Simulation summary

Q: What does mBJ give for Bi₂GeO₅ in Cmc2₁?
A: The calculated bandgap is 3.77 eV.
When Bi2GeO5 (orthorhombic, Cmc21) is measured, the optical gap is 3.35 eV (powder, nanostructure, from absorption edge near 370 nm, nanosheet microflowers, UV-vis diffuse reflectance).

Q: What does rSCAN give for W₃MoSi₂ in Fmm2?
A: The calculated bandgap is 0.00 eV.